{"compound": "InGaZnO₄ in a low-density amorphous state at 4.75 g/cm³", "system": "O atom (neighbours Ga at 1.88 Å (which has 4 O), Ga at 1.90 Å (4 O), In at 2.07 Å (4 O); 2.77 Å from the defect) at an O vacancy (charge +1; the missing O was bonded to 3 In; nearest metals In at 2.0 Å, In at 2.2 Å, In at 2.3 Å, Ga at 3.3 Å and Ga at 3.7 Å)", "method": "LAK on r2SCAN geometries", "remark": "a learned potential made the glass; this form is never the stable one in HSE06", "net s spin on the atom (in its PAW sphere) [electrons]": 0.011, "net p spin on the atom (in its PAW sphere) [electrons]": 0.058}